Relaxed structures from a DFT study of an O vacancy near the interface of amorphous La2O3 on amorphous SiO2

They can include metastable forms and reference structures, such as a clean host or a free molecule. Learned potentials proposed many of the starting structures, and made any amorphous part.

A periodic cell (La36O123Si35, charge +1, net moment 1 μB), relaxed in r2SCAN:
194
Lattice="11 0 0 0 11 0 0 0 26.0342" pbc="T T T"
O 4.561 5.773 0.012
La 4.925 10.453 0.036
Si 1.36 3.888 0.063
O 5.723 8.101 0.269
O 0.969 8.203 0.329
La 1.339 0.858 0.454
O 7.411 10.827 0.576
O 9.973 0.428 0.811
La 8.728 2.975 0.752
O 2.734 3.345 0.818
O 0.122 3.292 0.925
La 10.344 6.448 0.859
O 3.046 10.474 1.092
La 2.824 7.046 1.375
O 6.062 3.251 1.537
O 8.786 4.987 2.167
O 5.407 10.558 2.442
La 7.254 8.98 2.455
O 0.916 6.12 2.563
O 9.553 8.37 2.597
O 8.599 2.024 2.84
La 6.467 5.296 2.758
O 4.116 5.735 2.929
O 1.279 0.866 2.951
La 10.046 0.018 3.277
La 2.746 3.828 3.292
La 6.349 1.544 3.42
O 2.757 8.307 3.398
La 3.18 10.623 3.454
O 6.446 7.452 4.001
O 3.998 2.128 4.08
La 9.643 3.911 4.176
La 0.204 7.567 4.199
O 7.932 10.264 4.381
O 6.938 3.971 4.529
O 0.992 3.682 4.81
La 4.063 7.129 4.945
O 10.117 1.656 5.04
O 0.313 9.821 5.027
O 3.595 4.907 5.606
O 9.968 5.803 5.616
La 1.271 1.504 5.701
O 6.242 1.313 5.804
La 7.54 8.466 6.044
O 1.816 7.357 6.068
O 3.008 10.713 6.103
La 5.347 3.474 6.213
La 8.45 0.987 6.441
La 1.412 5.113 6.723
O 5.404 8.152 6.786
La 1.371 9.393 7.067
La 5.005 10.61 7.539
O 1.547 2.773 7.64
O 8.695 3.043 7.641
O 7.429 10.274 7.636
O 10.659 0.219 7.83
La 8.778 5.574 7.821
O 8.934 7.903 7.885
O 6.192 4.896 8.063
O 5.046 1.962 8.311
O 10.888 5.16 8.575
O 3.16 9.127 8.586
O 2.876 5.413 8.813
La 4.722 6.859 8.963
La 10.616 2.649 9.112
La 9.338 9.832 9.215
La 3.193 2.97 9.306
La 7.005 2.943 9.35
O 5.065 9.279 9.734
O 8.87 1.362 10.114
O 8.462 4.604 10.176
La 1.146 6.041 10.403
O 0.265 8.771 10.532
O 2.474 1.153 10.68
O 1.154 3.681 10.653
La 2.682 9.77 10.858
O 6.067 6.649 11.1
O 3.157 7.246 11.133
O 4.122 3.691 11.512
O 8.484 9.817 11.486
O 6.448 2.245 11.657
La 6.329 8.86 11.715
La 7.982 5.376 12.175
La 8.524 1.139 12.307
O 4.654 10.412 12.416
La 1.947 2.57 12.457
Si 5.294 3.04 12.458
O 10.675 6.308 12.585
La 10.34 8.794 12.716
La 4.226 6.059 12.766
O 10.946 1.498 12.886
O 1.641 9.801 13.046
O 5.915 4.336 13.2
O 1.913 5.028 13.176
O 8.843 3.415 13.257
O 4.41 1.946 13.393
O 8.193 7.641 13.353
Si 4.494 0.31 13.744
Si 0.576 5.693 13.795
O 5.696 7.69 13.864
O 9.76 10.662 14.155
Si 10.773 0.882 14.397
Si 2.343 10.364 14.391
O 5.907 0.212 14.61
Si 7.14 7.751 14.594
Si 9.478 3.561 14.728
O 10.696 4.66 14.702
O 1.019 6.983 14.77
O 1.259 0.47 15.009
O 10.087 2.131 15.24
O 2.627 9.031 15.321
O 3.53 6.413 15.383
O 7.341 9.155 15.398
O 8.274 4.074 15.715
O 7.448 6.572 15.67
Si 2.276 7.49 15.669
Si 6.622 10.503 15.897
O 5.628 4.806 16.183
Si 7.237 5.139 16.373
O 7.716 0.482 16.59
Si 4.216 5.471 16.586
O 3.088 4.364 16.956
O 5.443 10.183 16.953
O 2.071 7.444 17.277
O 0.953 2.91 17.703
O 4.44 6.481 17.832
Si 8.244 1.17 17.958
O 9.855 1.365 18.02
O 7.577 5.175 17.969
O 7.521 2.601 18.186
Si 2.371 3.539 18.155
Si 3.272 7.478 18.386
Si 5.165 9.874 18.509
O 3.404 2.364 18.56
O 3.859 8.947 18.604
Si 10.725 2.554 18.708
O 9.734 3.832 18.895
Si 8.112 3.946 18.885
O 7.859 0.3 19.249
O 6.476 9.133 19.15
O 4.847 0.258 19.287
O 1.97 4.48 19.422
Si 3.758 1.341 19.762
O 2.74 6.935 19.783
Si 7.607 9.924 20.014
O 0.323 2.148 20.167
O 2.425 0.567 20.251
O 9.043 9.205 20.255
O 7.594 4.063 20.413
Si 2.486 5.533 20.53
O 4.371 2.239 20.968
Si 1.086 1.02 21.056
O 3.866 4.902 21.091
O 0.334 8.201 21.212
O 0.052 10.796 21.167
Si 10.264 9.405 21.328
O 6.892 10.251 21.423
O 1.474 5.916 21.747
Si 4.377 3.585 21.858
Si 7.432 3.813 21.993
O 2.877 8.059 22.235
Si 1.341 7.471 22.253
O 5.859 3.87 22.404
O 1.606 1.575 22.492
O 7.982 2.349 22.47
O 8.148 4.99 22.819
O 9.57 9.404 22.778
Si 6.321 10.102 22.892
O 4.771 9.672 23.05
O 3.459 3.369 23.18
Si 3.889 8.358 23.44
O 6.366 0.54 23.643
Si 2.432 2.201 23.745
O 7.179 9.018 23.73
O 4.921 7.184 23.831
O 0.84 7.768 23.76
Si 7.56 1.646 23.88
O 9.002 7.117 24.038
Si 8.76 8.694 23.951
Si 8.321 5.657 24.279
O 8.81 0.848 24.559
O 1.335 2.969 24.688
O 0.968 10.347 24.742
O 3.36 1.335 24.751
O 3.062 8.691 24.815
O 7.013 2.718 24.925
Si 1.355 8.832 24.938
O 6.883 5.937 25.02
O 9.241 4.873 25.303
Si 5.542 6.824 25.313
O 9.181 9.298 25.392
La 4.869 3.494 25.664
O 1.375 5.466 25.914
Si 8.845 10.83 25.874

A periodic cell (La36O123Si35), relaxed in r2SCAN:
194
Lattice="11 0 0 0 11 0 0 0 26.0342" pbc="T T T"
Si 1.347 3.908 0.054
La 4.908 10.458 0.065
O 5.713 8.108 0.257
O 0.967 8.225 0.323
La 1.331 0.879 0.462
O 7.403 10.841 0.582
O 9.969 0.437 0.805
La 8.718 3.003 0.762
O 2.72 3.365 0.809
O 0.111 3.297 0.907
La 10.318 6.483 0.876
O 3.02 10.476 1.087
La 2.808 7.044 1.379
O 6.06 3.283 1.528
O 8.78 4.995 2.164
O 5.381 10.564 2.435
O 9.52 8.308 2.544
La 7.244 8.992 2.472
O 0.899 6.129 2.559
O 8.589 2.053 2.836
La 6.461 5.335 2.767
O 1.279 0.916 2.926
O 4.102 5.737 2.916
La 10.041 0.046 3.279
La 2.732 3.825 3.304
La 6.331 1.563 3.406
O 2.74 8.304 3.387
La 3.143 10.626 3.479
O 6.407 7.482 4.015
O 4.002 2.137 4.061
La 9.625 3.921 4.193
La 0.19 7.576 4.2
O 7.926 10.251 4.37
O 6.942 4.061 4.534
O 0.985 3.681 4.825
O 0.303 9.84 4.912
O 10.107 1.664 5.038
La 4.025 7.136 4.956
O 3.586 4.899 5.59
O 9.962 5.801 5.624
O 6.323 1.441 5.726
La 1.259 1.502 5.726
O 1.795 7.339 6.049
O 2.973 10.709 6.041
La 7.484 8.491 6.069
La 5.361 3.493 6.22
La 8.445 0.991 6.458
La 1.421 5.112 6.736
O 5.326 8.154 6.822
La 1.291 9.398 7.072
O 8.703 3.056 7.643
O 7.398 10.27 7.61
O 1.521 2.764 7.667
La 4.896 10.482 7.697
O 10.599 0.199 7.814
La 8.781 5.574 7.815
O 8.917 7.907 7.862
O 6.241 4.917 8.082
O 5.054 1.97 8.306
O 10.894 5.176 8.584
O 2.932 9.456 8.595
O 2.891 5.405 8.814
La 4.809 6.846 9.034
La 10.595 2.688 9.145
La 9.289 9.82 9.218
La 3.192 2.961 9.314
La 7.004 2.929 9.354
O 5.353 9.111 9.766
O 8.856 1.349 10.111
O 8.512 4.553 10.187
La 1.166 6.06 10.396
O 0.231 8.684 10.54
O 2.524 1.173 10.727
O 1.159 3.687 10.671
La 2.737 9.745 10.825
O 3.202 7.24 11.119
O 6.102 6.544 11.162
O 4.149 3.691 11.524
O 8.538 9.823 11.515
O 6.466 2.242 11.67
La 6.368 8.848 11.72
La 8.003 5.348 12.179
La 8.537 1.121 12.312
O 4.686 10.412 12.408
La 1.967 2.563 12.468
Si 5.311 3.031 12.475
O 10.707 6.28 12.589
La 10.366 8.772 12.713
La 4.266 6.042 12.774
O 10.952 1.498 12.894
O 1.647 9.791 13.04
O 5.931 4.308 13.246
O 1.946 5.011 13.217
O 8.849 3.393 13.288
O 4.425 1.936 13.406
O 8.234 7.598 13.387
Si 4.507 0.298 13.735
Si 0.598 5.676 13.806
O 5.719 7.637 13.916
O 9.776 10.658 14.175
Si 10.788 0.876 14.402
Si 2.355 10.356 14.376
O 5.911 0.197 14.621
Si 7.171 7.726 14.613
Si 9.496 3.549 14.748
O 10.709 4.653 14.72
O 1.028 6.974 14.782
O 1.282 0.469 15.006
O 10.117 2.125 15.262
O 2.639 9.028 15.319
O 3.541 6.411 15.398
O 7.364 9.143 15.403
O 8.296 4.063 15.747
O 7.489 6.572 15.719
Si 2.286 7.489 15.668
Si 6.639 10.488 15.894
O 5.647 4.81 16.203
Si 7.258 5.133 16.392
O 7.729 0.481 16.579
Si 4.232 5.477 16.595
O 3.107 4.367 16.972
O 5.473 10.167 16.968
O 2.077 7.45 17.279
O 0.962 2.914 17.704
O 4.449 6.487 17.844
Si 8.256 1.161 17.947
O 9.867 1.359 18.021
O 7.585 5.165 17.992
O 7.532 2.589 18.192
Si 2.379 3.541 18.161
Si 3.275 7.482 18.387
Si 5.174 9.869 18.519
O 3.405 2.359 18.564
O 3.861 8.952 18.613
Si 10.735 2.548 18.707
O 9.742 3.822 18.905
Si 8.12 3.932 18.896
O 7.869 0.281 19.229
O 6.47 9.122 19.185
O 4.856 0.259 19.288
O 1.973 4.476 19.43
Si 3.765 1.339 19.766
O 2.736 6.936 19.781
Si 7.61 9.925 20.024
O 0.337 2.139 20.163
O 2.437 0.56 20.258
O 9.041 9.199 20.264
O 7.598 4.05 20.419
Si 2.49 5.536 20.533
O 4.378 2.243 20.966
Si 1.095 1.014 21.06
O 3.874 4.909 21.084
O 0.323 8.191 21.213
O 0.061 10.788 21.161
Si 10.263 9.404 21.335
O 6.91 10.295 21.428
O 1.479 5.918 21.752
Si 4.378 3.591 21.857
Si 7.432 3.812 22.001
O 2.868 8.072 22.222
Si 1.339 7.474 22.257
O 5.858 3.876 22.404
O 1.607 1.577 22.491
O 7.98 2.349 22.475
O 8.149 4.995 22.815
O 9.57 9.422 22.783
Si 6.311 10.129 22.887
O 4.762 9.69 23.002
O 3.45 3.379 23.168
Si 3.884 8.383 23.423
O 6.343 0.561 23.646
Si 2.427 2.214 23.746
O 7.169 9.043 23.722
O 4.919 7.212 23.809
O 0.839 7.779 23.76
Si 7.548 1.654 23.889
Si 8.748 8.712 23.949
O 8.982 7.134 24.011
Si 8.31 5.673 24.274
O 8.794 0.843 24.554
O 1.328 2.99 24.674
O 0.959 10.365 24.727
O 3.357 1.353 24.751
O 3.061 8.72 24.795
O 7.008 2.735 24.924
Si 1.352 8.854 24.935
O 6.866 5.95 25
O 9.23 4.9 25.301
Si 5.526 6.839 25.296
O 9.165 9.305 25.392
La 4.86 3.509 25.678
O 1.357 5.484 25.904
Si 8.834 10.839 25.88
O 4.534 5.789 26.01

A periodic cell (La36O123Si35, charge +1, net moment 1 μB), relaxed in r2SCAN:
194
Lattice="11 0 0 0 11 0 0 0 26.0342" pbc="T T T"
O 4.552 5.797 0.021
La 4.873 10.471 0.025
Si 1.342 3.884 0.066
O 5.721 8.124 0.25
O 0.918 8.19 0.303
La 1.307 0.851 0.474
O 7.39 10.829 0.554
La 8.681 2.983 0.745
O 9.952 0.42 0.825
O 2.715 3.352 0.83
O 0.096 3.278 0.909
La 10.293 6.453 0.866
O 2.993 10.432 1.089
La 2.769 7.041 1.373
O 6.061 3.276 1.541
O 8.735 4.997 2.154
La 7.205 8.992 2.426
O 5.366 10.576 2.417
O 0.844 6.115 2.575
O 9.491 8.354 2.595
O 8.57 2.043 2.835
La 6.425 5.317 2.79
O 4.064 5.745 2.934
O 1.26 0.894 2.968
La 9.994 0.028 3.288
La 2.714 3.826 3.293
La 6.317 1.541 3.42
O 2.641 8.291 3.404
La 3.143 10.603 3.462
O 6.34 7.501 4.015
O 4.001 2.176 4.092
La 9.64 3.91 4.143
La 0.167 7.592 4.213
O 7.847 10.301 4.344
O 6.915 4.023 4.563
O 0.978 3.66 4.823
La 3.954 7.141 4.967
O 0.224 9.855 4.988
O 10.062 1.683 5.063
O 3.55 4.915 5.622
O 9.976 5.738 5.643
La 1.226 1.487 5.682
O 6.198 1.365 5.784
La 7.353 8.52 6.027
O 2.966 10.657 5.978
O 1.752 7.351 6.125
La 5.302 3.462 6.204
La 8.374 0.984 6.446
La 1.382 5.09 6.738
O 5.207 8.147 6.881
La 1.258 9.441 7.101
O 7.32 10.269 7.623
La 4.82 10.575 7.65
O 1.466 2.718 7.674
O 8.533 3.038 7.675
O 10.469 0.176 7.844
La 8.749 5.559 7.756
O 8.761 7.863 7.767
O 6.2 4.926 8.118
O 5.006 1.999 8.355
O 10.839 5.116 8.589
O 2.765 9.981 8.691
O 2.867 5.361 8.865
La 4.802 6.788 9.016
La 10.505 2.679 9.121
La 9.177 9.738 9.142
La 3.095 2.904 9.352
La 6.932 2.978 9.368
O 5.159 9.178 9.862
O 8.736 1.404 10.127
O 8.47 4.514 10.225
La 1.118 6.025 10.407
O 10.962 8.368 10.419
O 1.089 3.578 10.694
La 2.898 9.827 10.906
O 2.681 1.203 10.963
O 6.114 6.572 11.137
O 3.187 7.265 11.098
O 4.234 3.686 11.527
O 8.446 9.813 11.45
La 6.337 8.835 11.722
O 6.178 1.786 12.197
La 8.084 5.38 12.197
La 8.632 1.079 12.314
La 1.934 2.562 12.573
Si 5.244 3.127 12.637
La 10.227 8.656 12.587
La 4.258 6.122 12.728
O 10.663 6.197 12.68
O 4.742 10.505 12.678
O 10.972 1.456 12.998
O 1.49 9.632 12.955
O 2 5.046 13.073
O 6.06 4.358 13.202
Si 5.334 0.794 13.346
O 8.825 3.336 13.272
O 8.171 7.594 13.374
O 4.383 2.115 13.699
Si 0.648 5.556 13.802
O 5.682 7.662 13.903
O 9.633 10.626 14.083
O 6.446 0.497 14.503
Si 10.681 0.783 14.462
O 10.9 4.339 14.587
Si 7.125 7.747 14.617
Si 1.395 9.652 14.556
Si 9.524 3.461 14.716
O 1.071 6.669 14.943
O 1.095 0.194 15.096
O 2.632 8.788 15.222
O 9.991 2.01 15.315
O 3.658 6.266 15.381
O 7.341 9.177 15.362
O 8.44 4.173 15.703
O 7.447 6.614 15.733
Si 2.36 7.256 15.718
Si 6.824 10.608 15.849
O 5.778 4.684 16.177
Si 7.347 5.151 16.39
Si 4.364 5.344 16.58
O 7.94 0.384 16.723
O 5.498 10.446 16.771
O 3.224 4.249 16.926
O 2.226 7.279 17.328
O 1.021 2.926 17.725
O 4.613 6.358 17.819
O 7.694 5.197 17.98
Si 8.37 1.178 18.064
O 7.658 2.63 18.138
O 9.978 1.347 18.165
Si 2.44 3.558 18.166
O 4.05 8.907 18.343
Si 5.258 9.962 18.303
Si 3.49 7.412 18.357
O 3.426 2.395 18.677
Si 10.833 2.581 18.781
Si 8.21 3.962 18.895
O 6.624 9.265 18.877
O 9.83 3.849 18.958
O 4.857 0.24 19.208
O 2.035 4.638 19.312
O 7.899 0.436 19.415
Si 3.795 1.294 19.795
O 3.055 6.98 19.828
Si 7.626 9.953 19.962
O 0.484 2.217 20.227
O 9.068 9.245 20.206
O 2.471 0.5 20.279
O 7.638 4.062 20.4
Si 2.599 5.579 20.497
O 4.44 2.126 21.034
Si 1.151 1.007 21.088
O 3.88 4.788 21.074
O 0.362 8.25 21.166
O 0.045 10.844 21.159
Si 10.273 9.438 21.297
O 6.771 10.036 21.327
O 1.551 5.988 21.671
Si 4.421 3.507 21.874
Si 7.475 3.833 21.985
Si 1.368 7.525 22.214
O 2.885 8.149 22.229
O 5.901 3.845 22.385
O 1.677 1.516 22.532
O 8.073 2.4 22.483
O 9.565 9.401 22.74
O 8.148 5.046 22.793
Si 6.323 10.069 22.85
O 4.77 9.707 23.136
O 3.516 3.323 23.21
O 6.441 0.545 23.492
Si 3.878 8.384 23.461
O 0.838 7.784 23.719
O 7.189 9.009 23.707
Si 2.471 2.175 23.783
O 4.897 7.19 23.823
Si 7.586 1.656 23.851
Si 8.77 8.702 23.934
O 9.02 7.128 24.058
Si 8.312 5.676 24.271
O 8.822 0.872 24.569
O 1.359 2.96 24.69
O 0.958 10.351 24.736
O 3.386 1.319 24.809
O 3.037 8.679 24.832
O 6.97 2.683 24.906
Si 1.33 8.832 24.926
O 6.868 5.954 25
O 9.211 4.864 25.289
Si 5.53 6.841 25.307
O 9.184 9.32 25.367
La 4.862 3.515 25.687
O 1.346 5.462 25.92
Si 8.832 10.839 25.87

A periodic cell (La36O123Si35, charge +1, net moment 1 μB), relaxed in r2SCAN:
194
Lattice="11 0 0 0 11 0 0 0 26.0342" pbc="T T T"
O 4.597 5.774 0.023
Si 1.375 3.894 0.1
La 4.904 10.434 0.052
O 5.772 8.101 0.258
O 1 8.195 0.363
La 1.37 0.864 0.491
O 7.436 10.873 0.636
La 8.761 3.002 0.686
O 10.02 0.411 0.803
O 2.744 3.359 0.869
La 10.338 6.467 0.854
O 0.131 3.311 0.96
O 3.043 10.482 1.13
La 2.821 6.955 1.4
O 6.056 3.208 1.536
O 8.75 5.015 2.117
La 7.254 8.909 2.396
O 5.404 10.496 2.414
O 0.883 6.047 2.583
O 9.541 8.331 2.567
O 8.682 2.053 2.749
La 6.48 5.222 2.823
O 1.383 0.932 3.036
O 4.102 5.642 2.954
La 10.068 0.001 3.273
La 6.479 1.453 3.271
La 2.785 3.721 3.373
O 2.758 8.258 3.4
La 3.195 10.57 3.53
O 6.436 7.419 3.994
La 9.739 3.908 4.084
O 4.24 2.106 4.22
La 0.197 7.541 4.202
O 7.906 10.351 4.26
O 7.047 3.852 4.56
O 1.04 3.598 4.842
O 10.027 1.664 5.02
La 4.041 7.1 4.966
O 0.249 9.793 4.959
O 5.922 1.139 5.621
O 3.624 4.836 5.609
O 10.024 5.743 5.593
La 1.138 1.405 5.84
La 7.474 8.59 6.004
O 1.815 7.307 6.054
O 2.868 10.686 6.081
La 5.389 3.5 6.234
La 8.377 1.113 6.432
La 1.415 5.072 6.743
O 5.319 8.235 6.747
La 1.236 9.289 7.12
O 7.378 10.374 7.538
O 8.599 3.092 7.64
O 10.459 0.323 7.702
O 1.466 2.765 7.715
La 4.838 10.489 7.66
La 8.769 5.625 7.766
O 8.92 7.98 7.754
O 6.241 4.994 8.038
O 5.088 2.043 8.254
O 10.873 5.214 8.563
O 2.915 9.359 8.584
O 2.875 5.404 8.81
La 4.782 6.892 9.04
La 10.533 2.767 9.182
La 9.226 9.898 9.181
La 3.172 2.967 9.314
La 6.966 3.017 9.408
O 5.383 9.132 9.725
O 8.814 1.395 10.111
O 8.526 4.604 10.174
La 1.172 6.07 10.397
O 0.211 8.784 10.465
O 2.514 1.183 10.706
O 1.147 3.708 10.664
La 2.703 9.765 10.822
O 6.085 6.56 11.146
O 3.193 7.264 11.105
O 4.134 3.696 11.515
O 8.508 9.849 11.472
O 6.44 2.246 11.683
La 6.348 8.869 11.717
La 7.996 5.388 12.19
La 8.505 1.138 12.321
O 4.665 10.432 12.396
La 1.953 2.583 12.472
Si 5.288 3.043 12.483
O 10.704 6.324 12.574
La 10.346 8.809 12.669
La 4.255 6.061 12.784
O 10.942 1.51 12.866
O 1.634 9.787 13.027
O 5.913 4.328 13.236
O 1.931 5.039 13.183
O 8.834 3.414 13.262
O 4.399 1.95 13.411
O 8.221 7.634 13.366
Si 4.49 0.307 13.735
Si 0.589 5.704 13.792
O 5.714 7.646 13.903
O 9.757 10.672 14.138
Si 10.775 0.887 14.377
Si 2.34 10.356 14.367
O 5.896 0.206 14.616
Si 7.165 7.744 14.605
Si 9.483 3.564 14.726
O 10.699 4.664 14.684
O 1.022 6.98 14.785
O 1.264 0.474 14.98
O 10.101 2.135 15.232
O 2.625 9.033 15.313
O 3.534 6.419 15.4
O 7.351 9.158 15.396
O 8.288 4.074 15.726
O 7.494 6.579 15.693
Si 2.278 7.495 15.676
Si 6.629 10.503 15.896
O 5.645 4.828 16.195
Si 7.256 5.146 16.382
O 7.729 0.49 16.574
Si 4.229 5.485 16.599
O 3.108 4.37 16.973
O 5.468 10.183 16.973
O 2.075 7.459 17.287
O 0.965 2.919 17.711
O 4.445 6.493 17.849
Si 8.258 1.168 17.945
O 9.869 1.368 18.019
O 7.59 5.173 17.98
O 7.533 2.596 18.184
Si 2.38 3.55 18.168
Si 3.274 7.49 18.396
Si 5.173 9.879 18.525
O 3.408 2.375 18.585
O 3.861 8.96 18.616
Si 10.736 2.556 18.712
O 9.741 3.828 18.909
Si 8.119 3.939 18.888
O 7.875 0.287 19.229
O 6.471 9.132 19.188
O 4.856 0.267 19.299
O 1.97 4.494 19.43
Si 3.768 1.348 19.78
O 2.742 6.947 19.796
Si 7.611 9.935 20.028
O 0.338 2.152 20.172
O 2.439 0.572 20.278
O 9.039 9.21 20.293
O 7.587 4.048 20.411
Si 2.484 5.545 20.541
O 4.381 2.244 20.989
Si 1.095 1.029 21.07
O 3.858 4.907 21.109
O 0.328 8.209 21.25
O 0.061 10.806 21.176
Si 10.267 9.422 21.355
O 6.901 10.305 21.432
O 1.472 5.923 21.762
Si 4.379 3.593 21.873
Si 7.432 3.811 21.992
Si 1.341 7.474 22.28
O 2.877 8.06 22.255
O 5.862 3.885 22.415
O 1.603 1.587 22.513
O 7.976 2.344 22.472
O 8.166 4.99 22.8
O 9.586 9.45 22.812
Si 6.317 10.117 22.892
O 4.771 9.674 23.042
O 3.466 3.371 23.201
Si 3.899 8.358 23.449
O 6.358 0.542 23.67
O 7.177 9.024 23.715
Si 2.435 2.205 23.765
O 4.933 7.184 23.835
O 0.854 7.769 23.795
Si 7.551 1.65 23.885
O 9.011 7.138 24.008
Si 8.756 8.714 23.954
Si 8.344 5.671 24.252
O 8.801 0.864 24.584
O 1.35 2.969 24.727
O 3.366 1.341 24.774
O 3.088 8.693 24.834
O 0.994 10.345 24.781
O 7.009 2.741 24.914
O 6.909 5.938 25.002
Si 1.38 8.831 24.972
O 9.284 4.898 25.265
Si 5.572 6.823 25.31
O 9.144 9.301 25.412
La 4.869 3.494 25.665
O 1.394 5.468 25.922
Si 8.854 10.843 25.898

A periodic cell (La36O123Si35, charge +1, net moment 1 μB), relaxed in r2SCAN:
194
Lattice="11 0 0 0 11 0 0 0 26.0342" pbc="T T T"
Si 1.375 3.879 0.033
O 4.589 5.77 0.02
La 4.917 10.45 0.04
O 5.737 8.099 0.267
O 0.948 8.189 0.316
La 1.341 0.852 0.452
O 7.418 10.81 0.553
La 8.733 2.969 0.739
O 9.977 0.429 0.799
O 2.745 3.34 0.796
La 10.339 6.425 0.834
O 0.131 3.284 0.886
O 3.033 10.441 1.093
La 2.825 7.045 1.359
O 6.075 3.273 1.51
O 8.797 4.961 2.148
O 5.393 10.573 2.43
O 0.925 6.11 2.534
O 9.502 8.3 2.53
La 7.238 8.989 2.473
La 6.462 5.346 2.71
O 8.585 2.018 2.832
O 1.278 0.882 2.913
O 4.107 5.725 2.924
La 10.047 0.014 3.261
La 2.714 3.827 3.271
La 6.312 1.588 3.373
O 2.778 8.295 3.371
La 3.154 10.605 3.452
O 6.39 7.483 4.035
O 3.948 2.109 4.068
La 9.597 3.875 4.181
La 0.153 7.539 4.154
O 7.945 10.215 4.415
O 6.908 4.055 4.474
O 0.963 3.663 4.788
La 4.011 7.11 4.944
O 0.349 9.806 4.878
O 10.121 1.614 5.038
O 3.544 4.894 5.589
O 9.964 5.76 5.614
O 6.333 1.449 5.7
La 1.296 1.483 5.67
O 1.76 7.3 5.985
La 7.427 8.48 6.08
La 5.339 3.495 6.178
O 2.97 10.699 6.178
La 8.421 0.939 6.409
La 1.371 5.093 6.685
O 5.297 8.162 6.914
La 1.264 9.336 7.024
O 1.559 2.745 7.627
O 8.731 3.014 7.599
O 7.312 10.275 7.667
O 10.621 0.172 7.842
La 8.752 5.553 7.777
O 8.912 7.909 7.819
La 4.852 10.513 7.769
O 6.26 4.817 8.005
O 5.028 1.943 8.283
O 10.875 5.131 8.571
O 2.906 8.947 8.577
O 2.861 5.407 8.842
La 4.568 7.013 9.027
La 10.61 2.606 9.05
La 9.25 9.816 9.196
La 7.005 2.91 9.278
La 3.21 2.983 9.271
O 8.874 1.329 10.087
O 8.465 4.582 10.121
O 5.02 9.545 10.097
La 1.108 5.959 10.388
O 0.151 8.724 10.522
O 1.167 3.603 10.64
O 2.58 1.107 10.696
La 2.49 9.677 10.706
O 6.055 6.785 11.099
O 3.113 7.265 11.132
O 4.17 3.735 11.509
O 8.439 9.805 11.487
O 6.475 2.284 11.654
La 6.29 8.932 11.783
La 8.053 5.398 12.101
La 8.549 1.154 12.272
La 2.024 2.505 12.424
Si 5.396 3.183 12.434
O 10.648 6.24 12.6
La 4.223 6.105 12.747
La 10.246 8.734 12.692
O 0.013 1.458 12.912
O 1.538 9.603 13.017
O 6.033 4.505 13.101
O 1.929 5.005 13.122
O 8.867 3.402 13.23
O 8.15 7.581 13.361
O 4.595 2.258 13.571
Si 0.587 5.62 13.78
O 5.642 7.755 13.922
O 3.575 10.956 14.032
O 9.672 10.654 14.091
Si 10.731 0.821 14.392
Si 2.167 10.163 14.369
O 6.197 0.357 14.597
Si 4.673 1.022 14.631
Si 7.111 7.728 14.602
Si 9.495 3.515 14.705
O 10.759 4.551 14.69
O 1.007 6.869 14.807
O 1.151 0.269 15.043
O 10.049 2.066 15.239
O 2.574 8.915 15.33
O 3.548 6.337 15.362
O 7.412 9.136 15.373
O 8.304 4.072 15.683
O 7.4 6.565 15.696
Si 2.268 7.37 15.688
Si 6.8 10.51 15.901
O 5.66 4.713 16.142
Si 7.254 5.106 16.355
Si 4.254 5.394 16.55
O 7.894 0.371 16.71
O 5.5 10.266 16.841
O 3.124 4.291 16.907
O 2.117 7.326 17.3
O 0.986 2.898 17.718
O 4.506 6.395 17.796
O 7.603 5.145 17.948
Si 8.334 1.144 18.06
O 9.938 1.332 18.134
Si 2.404 3.537 18.148
O 7.597 2.58 18.165
Si 3.366 7.422 18.354
O 3.954 8.905 18.444
Si 5.22 9.886 18.394
O 3.43 2.374 18.593
Si 10.786 2.565 18.763
O 9.777 3.833 18.914
Si 8.154 3.935 18.877
O 6.568 9.176 18.986
O 4.856 0.23 19.214
O 7.888 0.358 19.388
O 2.008 4.553 19.353
Si 3.785 1.305 19.752
O 2.91 6.949 19.803
Si 7.624 9.901 19.995
O 2.451 0.527 20.232
O 0.416 2.194 20.217
O 9.067 9.191 20.219
O 7.613 4.054 20.392
Si 2.554 5.542 20.509
O 4.421 2.163 20.974
Si 1.129 0.998 21.062
O 3.889 4.826 21.064
O 0.054 10.805 21.132
O 0.368 8.213 21.185
Si 10.282 9.404 21.3
O 6.811 10.06 21.373
O 1.527 5.937 21.707
Si 4.413 3.524 21.847
Si 7.464 3.813 21.977
Si 1.37 7.484 22.235
O 2.898 8.087 22.239
O 5.891 3.833 22.384
O 1.667 1.502 22.503
O 8.053 2.37 22.461
O 9.572 9.395 22.742
O 8.148 5.02 22.785
Si 6.328 10.064 22.883
O 4.776 9.679 23.126
O 3.498 3.321 23.17
O 6.421 0.539 23.535
Si 3.895 8.351 23.465
O 0.846 7.764 23.737
O 7.2 9.008 23.74
Si 7.594 1.64 23.849
Si 2.473 2.16 23.75
O 4.929 7.171 23.829
Si 8.785 8.69 23.938
O 9.03 7.114 24.031
Si 8.334 5.658 24.258
O 8.83 0.839 24.544
O 1.367 2.943 24.664
O 0.989 10.337 24.725
O 3.401 1.311 24.769
O 3.058 8.651 24.836
O 7.014 2.689 24.901
Si 1.351 8.819 24.932
O 6.903 5.942 25.009
O 9.246 4.849 25.265
Si 5.56 6.823 25.313
O 9.218 9.302 25.367
La 4.883 3.494 25.649
O 1.388 5.455 25.875
Si 8.855 10.823 25.86
